DFT results

ZnGaInO$_4$ in P2/m, Hf-for-Ga substitution, Ga and Zn ordered in rows, charge +1, atom: O with 1 Ga at 1.90 Å, 2 Zn at 2.04 Å and 1 Hf at 2.18 Å, 2.2 Å from the defect by HSE06 ΔSCF on r2SCAN geometries (remark: such values missed their lab check) => O 1s XPS chemical shift vs. the equivalent site in the defect-free crystal 0.85 eV, O 1s core-level shift with respect to the site-averaged pristine bulk value 0.91 eV